{"compound": "amorphous TiO₂ with 4.1×10¹⁴ OH/cm²", "system": "reaction Ru(tmm)(CO)3 → Ru(tmm)(CO)2* + CO (Ru(tmm)(CO)3 = tricarbonyl(trimethylenemethane)ruthenium) at a full inhibitor layer of bis(dimethylamino)dimethylsilane (bound by SiMe2(NMe2)2 + H* → SiC4H12N* + C2H7N; 2.0 per nm²), less one molecule per cell,, 1.46 nm² cell, gas at 10 Pa", "method": "transition-state theory on optB88-vdW//r2SCAN+rVV10", "remark": "not checked against measurements; one patch of a glass that a learned potential made; with estimated vibrations", "log10 of the rate constant of the reaction from the adsorbed state in s⁻¹ (250 °C)": -2.7}
{"compound": "amorphous SiO2 with 4.1 OH per nm²", "system": "reaction [C2H3O2]* + Ru(EtCp)2 → EtCp* + [C2H3O2]Ru(EtCp) (Ru(EtCp)2 = bis(ethylcyclopentadienyl)ruthenium) at a full inhibitor layer of acetic acid (bound by AcOH + OH* → C2H3O2* + H2O; 3.4 per nm²), less one molecule per cell,, 1.45 nm² cell, gas at 10 Pa", "method": "transition-state theory on ωB97M-V//r2SCAN+rVV10", "remark": "not checked against measurements; from a constrained structure, not a true saddle; one patch of a glass that a learned potential made; the slab has a lower form; with estimated vibrations", "log10 of the rate constant of the reaction from the adsorbed state in s⁻¹ (250 °C)": -19.9}
{"compound": "amorphous Si3N4 with 4.3 NH2 and 4.3 NH per nm²", "system": "reaction MoOF4 → MoOF3* + F* at a full inhibitor layer of acetic acid (bound by AcOH + NH2* → C2H3O2* + NH3; 4.3 per nm²), 1.16 nm² cell, gas at 10 Pa", "method": "transition-state theory on optB88-vdW//r2SCAN+rVV10", "remark": "not checked against measurements; from a constrained structure, not a true saddle; its edge-sharing tetrahedra may be unusually reactive; one patch of a glass that a learned potential made; the slab has a lower form; the true top may be higher; with estimated vibrations", "log10 of the rate constant of the reaction from the adsorbed state in s⁻¹ (400 °C)": 2.7}
{"compound": "Cu₂O(100) slab with 5.6 bridge-bonded OH per nm² (native Cu oxide model)", "system": "reaction Mo(NMe2)4 → Mo(NMe2)3* + NMe2* (with further changes of bonds; Mo(NMe2)4 = tetrakis(dimethylamido)molybdenum), 1.43 nm² cell, gas at 10 Pa", "method": "transition-state theory on optB88-vdW//r2SCAN+rVV10", "remark": "r2SCAN+rVV10 missed its lab check on sticking probabilities; a lower path may exist; its electronic state is in doubt; with estimated vibrations", "log10 of the rate constant of the reaction from the adsorbed state in s⁻¹ (250 °C)": 2.9}
{"compound": "bare W(110)", "system": "reaction [C5H4N]* + Hf(OtBu)4 → OtBu* + [C5H4N]Hf(OtBu)3* (Hf(OtBu)4 = tetrakis(tert-butoxo)hafnium) at a full inhibitor layer of pyridine (bound by pyridine → C5H4N* + ½ H2; 4.7 per nm²), less one molecule per cell,, 1.48 nm² cell, gas at 10 Pa", "method": "transition-state theory on rev-vdW-DF2//r2SCAN+rVV10", "remark": "not checked against measurements; from a constrained structure, not a true saddle; with estimated vibrations", "log10 of the rate constant of the reaction from the adsorbed state in s⁻¹ (250 °C)": -29.2}
{"compound": "amorphous Al₂O₃ with 7.2×10¹⁴ OH/cm²", "system": "reaction O-H* + Mo(NMe2)4 → O-Mo(NMe2)3* + HNMe2 (Mo(NMe2)4 = tetrakis(dimethylamido)molybdenum) at a full inhibitor layer of aniline (bound by aniline + OH* → C6H6N* + H2O; 4.5 per nm²), less one molecule per cell,, 1.11 nm² cell, gas at 10 Pa", "method": "transition-state theory on HSE06-D3(BJ)//r2SCAN+rVV10", "remark": "not checked against measurements; from a constrained structure, not a true saddle; one patch of a glass that a learned potential made; the slab has a lower form; with estimated vibrations", "log10 of the rate constant of the reaction from the adsorbed state in s⁻¹ (250 °C)": -39.8}
{"compound": "amorphous HfO₂ with 6.7×10¹⁴ OH/cm²", "system": "reaction O-[C3H9Si]* + Hf(MeCp)2Me2 → O-Hf(MeCp)2Me* + [C3H9Si]Me (Hf(MeCp)2Me2 = dimethylbis(methylcyclopentadienyl)hafnium) at a full inhibitor layer of (dimethylamino)trimethylsilane (bound by SiMe3(NMe2) + H* → SiC3H9* + C2H7N; 2.5 per nm²), 1.19 nm² cell, gas at 10 Pa", "method": "transition-state theory on ωB97M-V//r2SCAN+rVV10", "remark": "not checked against measurements; from a constrained structure, not a true saddle; one patch of a glass that a learned potential made; with estimated vibrations", "log10 of the rate constant of the reaction from the adsorbed state in s⁻¹ (250 °C)": -23.7}
{"compound": "bare TiN(100)", "system": "reaction [CH3S]* + MoCl5 → Cl* + [CH3S]MoCl4 at a full inhibitor layer of methanethiol (bound by MeSH → CH3S* + ½ H2; 6.2 per nm²), 1.78 nm² cell, gas at 10 Pa", "method": "transition-state theory on optB88-vdW//r2SCAN+rVV10", "remark": "not checked against measurements; from a constrained structure, not a true saddle; its electronic state is in doubt; the adsorbed precursor is ionized, so this holds only at about one per cell; with estimated vibrations", "log10 of the rate constant of the reaction from the adsorbed state in s⁻¹ (400 °C)": 3.4}
{"compound": "amorphous WO₃ slab with a surface OH density of 4.1 per nm², modeling the native oxide on tungsten", "system": "reaction HfCp(OMe)3 → Hf(C5H5)(OMe)2* + OMe* (HfCp(OMe)3 = (cyclopentadienyl)trimethoxohafnium), 1.46 nm² cell, gas at 10 Pa", "method": "transition-state theory on ωB97M-V//r2SCAN+rVV10", "remark": "r2SCAN+rVV10 missed its lab check on sticking probabilities; a lower path may exist; a structure isn't fully relaxed; one patch of a glass that a learned potential made; other bonds change too; the adsorbed molecule has a nearly broken bond; with estimated vibrations", "log10 of the rate constant of the reaction from the adsorbed state in s⁻¹ (250 °C)": 7.9}
{"compound": "pristine Cu(111)", "system": "reaction Ru(tmm)(CO)3 → Ru(CO)3* + tmm* (Ru(tmm)(CO)3 = tricarbonyl(trimethylenemethane)ruthenium) at a full inhibitor layer of 1-octanethiol (bound by OctSH → C8H17S* + ½ H2; 6.1 per nm²), 1.48 nm² cell, gas at 10 Pa", "method": "transition-state theory on rev-vdW-DF2//r2SCAN+rVV10", "remark": "not checked against measurements; from a constrained structure, not a true saddle; the inhibitors move aside, over an unknown barrier; with estimated vibrations", "log10 of the rate constant of the reaction from the adsorbed state in s⁻¹ (250 °C)": -71.9}
{"compound": "pristine Ru(0001)", "system": "reaction [C5H6O2]H* + HfCp(OMe)3 → [C5H6O2]Hf(C5H5)(OMe)2* + MeOH (HfCp(OMe)3 = (cyclopentadienyl)trimethoxohafnium) at a full inhibitor layer of acetylacetone (enol) (bound by Hacac → C5H7O2* + ½ H2; 2.5 per nm²), 1.57 nm² cell, gas at 10 Pa", "method": "transition-state theory on optB88-vdW//r2SCAN+rVV10", "remark": "not checked against measurements; with estimated vibrations", "log10 of the rate constant of the reaction from the adsorbed state in s⁻¹ (250 °C)": 1.3}